[HSE06] α-quartz SiO2 (space group P3221), B substitutional on Si adjacent to H at an interstitial site, N↑ − N↓ equivalent to 1 μB at q = +1 and 0 μB at q = 0: ΔQ in the one-dimensional configuration coordinate diagram (+1/0) = 4.43 amu^½ Å, maximum displacement of any atom between the q = +1 and q = 0 geometries = 0.63 Å
[DD-r²SCAN] monoclinic HfO2 (space group P21/c), Cd substitutional on Hf, N↑ − N↓ equivalent to 2 μB at q = +2 and 1 μB at q = +1 (remark: the same atoms are lower as another defect): ΔQ in the one-dimensional configuration coordinate diagram (+2/+1) = 3.35 amu^½ Å, maximum displacement of any atom between the q = +2 and q = +1 geometries = 0.15 Å
[DD-r²SCAN] diamond cubic Si (space group Fd-3m), interstitial Y, net spin 2 μB at charge +1 and 3 μB at charge 0 (remark: the spin is unsure): ΔQ in the one-dimensional configuration coordinate diagram (+1/0) = 0.80 amu^½ Å, maximum displacement of any atom between the q = +1 and q = 0 geometries = 0.05 Å
[HSE06] β-Si3N4 (space group P63/m), Pd on Si's site, net spin 2 μB at charge -2 and 1 μB at charge -3: ΔQ in the one-dimensional configuration coordinate diagram (-2/-3) = 5.87 amu^½ Å, maximum displacement of any atom between the q = -2 and q = -3 geometries = 0.66 Å